At the level of a mean-field microkinetic model on RPBE//rev-vdW-DF2 (worse than guessing on published processes), thermal-mode ALD W on W(110) (precursor: WO2Cl2, co-reactant: SiH(CH3)3) (doses: 10 Pa for 2 s then 100 Pa for 10 s, with 5 s purges) (remark: this model missed its lab check; some by-products' volatility is assumed; saturation is unsure, as dense layers rebuild the surface; no growth of W, with solid C favoured; that may be false, as this functional puts deposition too far uphill) shows a net W growth per cycle at 100 °C of 0.00 atoms/nm², a net W growth per cycle at 200 °C of 0.00 atoms/nm², a net W growth per cycle at 300 °C of 0.00 atoms/nm² and a net W growth per cycle at 400 °C of 0.12 atoms/nm².